Computed values

Formula & Space group & Theory & V/N [Å³/atom] \\
\hline
W2PtZnS8 & P4_2/mcm & HSE06+D3 & 24.0 \\
In3ScLiRbTe6 & R3m & r²SCAN & 30.6 \\
W6BaTe6 & P-6 & r2SCAN+rVV10 & 27.5 \\
Ba3GaN3H2 & P21 & r²SCAN & 18.4 \\
NbOI2 (niobium oxide diiodide) & C2 & r2SCAN+rVV10 & 27.1 \\
BeHf2B3 & P-6m2 & r²SCAN & 10.5 \\
PrSb3S6 & P2_1/m & r2SCAN+rVV10 & 25.3 \\
Re3WC2 & P-6m2 & r²SCAN & 11.7 \\